According to PBEsol, the (010) surface plane of Cu2CdGeSTe3 (Cm) (film thickness 12.7 Å) has a calculated direct band gap of 0.497 eV. At the PBEsol level, the (110) surface plane of MgYPdAg (F-43m) (film thickness 12.0 Å) shows a density of states within about 0.2 eV of the Fermi energy of 0.642 states/eV per atom. According to r2SCAN+SOC, aluminum-site mercury (11-fold site) in Ba7Al13 (P-3m1) (site fraction 1/26) has a density of states within about 0.4 eV of the Fermi energy of 0.443 states/eV per atom. According to HSE06, the (101) surface of Y2ScIn2 (P4/mbm) (7.6 Å film) has a work function Φ of 3.4 eV. At the r2SCAN level, the (100) surface plane of ScZrIn (I4mm) (film thickness 8.2 Å) shows a density of states within about 0.2 eV of the Fermi energy of 1.045 states/eV per atom. At the r2SCAN level, MgSc3Ni2 (P4/mmm) shows a mean atomic volume of 18 Å^3/atom. According to EAM (force field), the (001) surface of Co8Al (I4/mmm) (7.0 Å film) has a surface energy of 2.0 J m⁻². At the LDA level, ZrCuSiP (P4/nmm) (remark: doubtful) shows a density of states within about 0.4 eV of the Fermi energy of 0.178 states/eV per atom. At the PET-OMat-S (machine-learned potential) level, a neutral silicon antisite on the aluminum site (8-fold site) in Fe5Al4Si (P4/mmm) (vs. pure elements, 40 atoms/cell) shows a ΔEf of -0.6 eV. At the rVV10 level, Zr2TiSnTe8 (P2/m) shows an E_form of -0.6 eV/atom. According to HSE06, silver-site lithium in La6AuAg (C2/m) (site fraction 1/4) has a density of states within about 0.4 eV of the Fermi energy of 1.098 states/eV per atom. According to HSE12s, Au10Zn2Bi (P-1) has a density of states within about 0.4 eV of the Fermi energy of 0.279 states/eV per atom. At the PBEsol level, a neutral Cd vacancy (site 5 of 5) in PbCd5S2Se4 (Cm) (36-atom cell, from the pure elements) shows a ΔEf of 2.6 eV. According to PBEsol, a neutral boron monovacancy (next to 1 B) in W3RhB3 (Cmcm) (vs. pure elements, 42 atoms/cell) has a ΔEf of 1.3 eV. At the HSE06+D3(BJ) level, a neutral chlorine monovacancy in Hg3As2Cl2 (P-1) (vs. pure elements, 35 atoms/cell) (remark: doubtful: it includes the strain energy of another functional's geometry) shows a ΔEf of 2.9 eV. According to r2SCAN, aluminum-site rhodium in Ta3Al2C (P4_132) (site fraction 1/8) has a substitution energy E_sub of -1.1 eV. According to MACE-MPA-0 (machine-learned potential), Ca6Pd2Ge (P-62m) has a min. optical phonon freq. at Γ (imag. as negative) of 30.98 cm-1. According to r2SCAN, the (010) surface plane of R-Nb2O5 (film thickness 9.6 Å) has a surface energy of 0.9 J m⁻². According to r2SCAN, magnesium-site lutetium (4-fold site) in Mg3BN3 (P6_3/mmc) (site fraction 1/24) (remark: doubtful) has a total magnetic moment per cell of 0.778 Bohr magnetons and a maximum local spin moment of 0.022 Bohr magnetons. According to HSE06, the (100) surface of KBH4 (P42/nmc) (4.6 Å film) has a calculated direct band gap of 6.600 eV. According to LDA, nitrogen-site fluorine in c-Zr3N4 (I-43d) (site fraction 1/16) (remark: doubtful: it includes the strain energy of another functional's geometry) has a substitution energy E_sub of -0.7 eV. At the HSE06 level, the (110) surface plane of B2NP (Pmc2_1) (film thickness 5.0 Å) shows an average distance from each atom to its closest neighbor of 1.558 Å, a slab thickness between the outermost nuclei of 5.503 Å and a shortest interatomic distance of 1.460 Å. According to PET-MAD-S 1.6 (machine-learned potential), Sc10TaGe5 (C2/m) (close dopant pair) has a pair binding energy (negative = bound) of -0.381 eV. At the PBEsol level, La3ScAs4Te4 (Pm) shows an E_form of -1.2 eV/atom. According to PBEsol, the (100) surface plane of NiZn13 (C2/m) (film thickness 10.4 Å) has a work function Φ of 4.5 eV. According to PBEsol, tellurium-site sulfur (next to 3 La, 1 Sc and 2 Y) in La3Y2ScTe6 (P-1) (site fraction 1/18) has a density of states within about 0.4 eV of the Fermi energy of 0.638 states/eV per atom. According to r2SCAN, the (110) surface plane of Ru2CuAl3 (P4/mmm) (film thickness 8.6 Å) has a surface energy of 2.1 J m⁻². At the BEEF-vdW level, Mn substituting for Cr in HCrO2 (Pc) (1 in 12) (remark: doubtful) shows a calculated widest band gap in the vicinity of the Fermi level of 0.601 eV. Experimentally, HCrO2 (phase not stated) has an optical gap of 3.0 eV (n-type inner layer of passive film on Cr, pH 8.5 buffer, photocurrent spectroscopy). According to r2SCAN, a neutral antimony monovacancy (site 1 of 3) in La2Pd3AuSb4 (P-4m2) (calculated in a cell of 30 atoms) has an average outward breathing displacement of the defect's nearest neighbours of -0.033 Å and a greatest distance moved by any host atom of 0.147 Å. At the PBEsol level, carbon-site nitrogen in TiTa2C2 (C2/c) (site fraction 1/12) shows a density of states within about 0.4 eV of the Fermi energy of 0.488 states/eV per atom. According to mBEEF, a (100) film of YInGaN3 (about 11 Å thick, orientation given in the ordered crystal's axes, with arsenic in place of the outermost nitrogen) has a calculated energy band gap of 0.0 eV. At the HISS level, CsKSiH6 (F-43m) shows a calculated widest band gap in the vicinity of the Fermi level of 3.734 eV and a calculated energy gap between occupied and unoccupied states of 3.734 eV.